Simulation summary

gas-phase dissociative ionization e⁻ + InCl(OEt) → In(OEt)⁺ + Cl + 2 e⁻ by B2GP-PLYP-D3(BJ)//ωB97X-D3(BJ) (remark: not checked against measurements) => Eth (thermochemical, 0 K) 10.22 eV
gas-phase dissociative ionization e⁻ + Rh(EtCp)(CO)2 → Rh(EtCp)(CO)⁺ + CO + 2 e⁻ by r²SCAN-D4//ωB97X-D3(BJ) (remark: not checked against measurements) => Eth (thermochemical, 0 K) 9.15 eV
Br⁻ formation from gaseous CBrI2 by electron-induced ion-pair dissociation, leaving CI2⁺ by CCSD(T)//ωB97X-D3(BJ) (remark: not checked against measurements) => Eth (thermochemical, 0 K) 7.25 eV
the gas-phase dissociative electron attachment e⁻ + SiMe(NH2)3 → Si(NH2)3⁻ + CH3 by B2GP-PLYP-D3(BJ)//ωB97X-D3(BJ) (remark: not checked against measurements) => Eth (thermochemical, 0 K) 3.26 eV
the gas-phase dissociative electron attachment e⁻ + Ag(allyl) → Ag + allyl⁻ by ωB97M-V//ωB97X-D3(BJ) (remark: not checked against measurements) => Eth (thermochemical, 0 K) 0.77 eV
gas-phase dissociative ionization e⁻ + NHtBu → tBu⁺ + NH + 2 e⁻, parent molecule: tert-butylaminyl radical by r²SCAN-D4//ωB97X-D3(BJ) (remark: not checked against measurements) => Eth (thermochemical, 0 K) 9.89 eV
gas-phase dissociative ionization e⁻ + In(NMe2)2 → In(NMe2)⁺ + NMe2 + 2 e⁻ by ωB97M-V//ωB97X-D3(BJ) (remark: not checked against measurements) => Eth (thermochemical, 0 K) 7.44 eV
Cl⁻ production by DEA to gas-phase CoF2Cl with CoF2 as the neutral fragment by CCSD(T)//ωB97X-D3(BJ) (remark: not checked against measurements) => Eth (thermochemical, 0 K) -1.52 eV
the gas-phase dissociative electron attachment e⁻ + MoCl(PMe3)2 → Mo(PMe3)2⁻ + Cl by ωB97M-V//ωB97X-D3(BJ) (remark: not checked against measurements; a ground state's spin is unsure) => Eth (thermochemical, 0 K) 5.27 eV
gas-phase electron-impact dissociative ionization ZnCl2(OH2) + e⁻ → H2O⁺ + ZnCl2 + 2e⁻ by ωB97M-V//ωB97X-D3(BJ) (remark: not checked against measurements) => Eth (thermochemical, 0 K) 13.02 eV
gas-phase dissociative electron attachment e⁻ + InMe2(GeH3) → InMe(GeH3)⁻ + CH3 by r²SCAN-D4//ωB97X-D3(BJ) (remark: not checked against measurements) => Eth (thermochemical, 0 K) 0.68 eV
e + MnH2 → H + MnH+ + 2e (dissociative ionization, gas phase) by PBE0-D3(BJ)//ωB97X-D3(BJ) (remark: not checked against measurements) => Eth (thermochemical, 0 K) 9.90 eV